DFT results

LDA run on Mo2Se3Te in R3m, neutral Mo-on-Te antisite, 24-atom cell, from the pure elements (remark: doubtful: it includes the strain energy of another functional's geometry) finished: formation energy = 4.4 eV
PBEsol run on NbWMo in C2/m, (110) surface, 7.8 Å film finished: density of states within about 0.2 eV of the Fermi level = 0.906 states/eV per atom
r2SCAN run on Au3Cu2 in C2/m, (001) surface, 8.9 Å film (remark: doubtful: the k-mesh, or the interpolation on it, may be too coarse) finished: density of states within about 0.2 eV of the Fermi level = 0.254 states/eV per atom
LDA run on Ti2N in P-3m1, C substituting for N, 1 in 9 finished: density of states within about 0.4 eV of the Fermi level = 0.840 states/eV per atom